Simulation summary

[HSE06] alpha-Al2O3 in R-3c, C on Al's site next to Mg on Al's site, charge +1, spin 1/2, about C1 symmetry, nucleus: C with 3 O at 1.29 to 1.30 Å, part of the defect, 2.85 Å from the atom with the most spin: smallest-magnitude principal component of the carbon-13 HFC tensor = -0.86 MHz, middle principal component of the carbon-13 HFC tensor (ordered by magnitude) = -0.93 MHz, principal ¹³C hyperfine coupling constant of largest magnitude = 1.61 MHz, core-polarization contribution to the ¹³C isotropic hyperfine coupling constant = -0.07 MHz
[HSE06] diamond (carbon), substitutional yttrium atom, charge 0, spin 1/2, about Cs symmetry, nucleus: C with 4 C at 1.49 to 1.59 Å and 1 Y at 2.43 Å, 1.49 Å from the atom with the most spin, mean of 2 alike: smallest-magnitude principal component of the carbon-13 HFC tensor = -11.5 MHz, middle principal component of the carbon-13 HFC tensor (ordered by magnitude) = -14.3 MHz, principal ¹³C hyperfine coupling constant of largest magnitude = -15.8 MHz, core-polarization contribution to the ¹³C isotropic hyperfine coupling constant = 1.15 MHz